First-principles data

With DFT (LDA), we obtain for 3R-CaGe$_{2}$ (remark: doubtful: it includes the strain energy of another functional's geometry) a formation energy of -0.55 eV per atom.
With GFN1-xTB (tight binding), we obtain for tetragonal InGa$_{2}$As$_{3}$ [I$\bar{4}$m2] (ε$_{biax}$ = -1.6% in the (001) plane) a volume of 24.2 Å³ per atom.
With DFT-PBEsol, we obtain for α-Hf (remark: without LO-TO splitting) a highest zone-center phonon of 103 cm⁻¹.
Calculations on rhombohedral SrCd$_{3}$O$_{4}$ [R$\bar{3}$m] with DFT-PBEsol yield a volume of 13.9 Å³ per atom.
Calculations on triclinic Ag$_{2}$ZnHgAs$_{2}$S$_{6}$ [P1] with r2SCAN+D3(BJ) (remark: doubtful: it includes the strain energy of another functional's geometry) yield a formation energy of -0.34 eV per atom.
Calculations on tetragonal Li$_{2}$BiNbO$_{6}$ [P4/m] (P = 8 GPa) with DFT-PBEsol yield a density of states within about 0.2 eV of the Fermi level of 0.020 states/eV per atom.
Calculations on rhombohedral YGaN$_{2}$ [R$\bar{3}$m] with MACE-MPA-0 (machine-learned potential) (remark: without LO-TO splitting) yield a highest zone-center phonon of 541 cm⁻¹.
With DFT-PBEsol, we obtain for hexagonal Sr$_{5}$Bi$_{3}$ [P6$_{3}$/mcm] (uniaxial ε_[1$\bar{1}$00] = +2.25%, ε$_{⊥}$ = 0) a mean distance to the nearest neighbour of 3.374 Å, a shortest distance from Bi to its first shell of neighbours of 3.320 Å and a longest distance from Bi to its first shell of neighbours of 4.287 Å.